| crystal | symmetry | case | method | remark | result |
|---|---|---|---|---|---|
| Yb2MgS4 | Fd-3m | - | r2SCAN+rVV10 | with most of the surface rearranged | elongation of the equilibrium shape 1; flatness of the equilibrium shape 1; share of the equilibrium shape on its main form of face 100 %; mean surface energy of the equilibrium shape 0.659 J/m²; formation energy of a 5 nm particle -1.804 eV per atom; sphericity of the equilibrium shape 0.92 |
| Cu₂Pd₃Ba | P6/mmm, hexagonal | neutral vacancy on the Ba sublattice (V_{Ba}) | DFT-r2SCAN | - | change of the net moment by a vacancy 0.00 μB |
| In₃Pt₂ (011̄1) surface | P3̄m1, trigonal | - | r2SCAN+rVV10 | - | work function 4.28 eV |
| InLa₂Ge₂ | P4/mbm, tetragonal | - | DFT-r2SCAN | - | formation energy -0.87 eV per atom |